| crystal | space group | case | theory | heat of formation [eV atom⁻¹] | experimental value |
|---|---|---|---|---|---|
| ordered Cd0.5Zn0.5WN2 | P-3m1, No. 164 | - | r2SCAN+rVV10 | -0.36 | - |
| V3AlKO8 | Cm, No. 8 | - | r2SCAN+U | -2.63 | - |
| AlIn3LiGeSb3 | Pmn21, No. 31 | - | r²SCAN | -0.25 | - |
| MgI2 | P42/mnm | - | HSE | -1.13 | MgI2 (P-3m1): formation enthalpy = -366.94 kJ/mol, or -1.2677 eV/atom (298 K) |
| SnIn3Cu3Ni4Zr4 | R3m, No. 160 | - | HSE | -0.45 | - |
| CuSbTeSe | P21/m, No. 11 | - | HSE | -0.21 | - |
| Ru7LiN | Imm2, No. 44 | no spin | r²SCAN | -0.07 | - |
| marcasite-type ruthenium diarsenide | - | - | r²SCAN | -0.45 | - |